Calculated properties

Calculations on a surface Ge atom (bonded to 3 Ge, and to N of the adsorbate; 1.6 Å below the adsorbate-free surface's top heavy atom) beside reacted Hf(NMe2)4 (turned into C8H26HfN4O (with H2O from the slab, on Ge and O)) on Ge(100)-(2×1):H,OH with one of each on every dimer and all OH along the same edge of the row (adsorbate coverage of 0.78 per nm²) with PBEsol ΔSCF on r2SCAN+rVV10 geometries (remark: its lab check passed, but had no case like this; a 3p hole stands in for the 3d one; other products may be lower) yield an E$_B$(Ge 3d5/2) (adsorbate-free surface E$_{vac}$ = 0, calibrated to one experimental line) of 34.24 eV and a Ge 3d5/2 BE shift from the substrate signal of 0.37 eV.